We ran r2SCAN+rVV10//rev-vdW-DF2 on the reaction cyclo[C(CHC)CH(O)CCHCHCH]* → cyclo[C(CHC)CCHCHCCH(O)]* + H* on Ru(10-15) (remark: not checked against measurements) and found that its reaction energy with each species adsorbed separately is 0.08 eV.